Computed values

- indium sulfide InS, sheet, two monolayers stacked with a 180° twist, sulfur over hollow sites: r²SCAN electron affinity χ 4.53 eV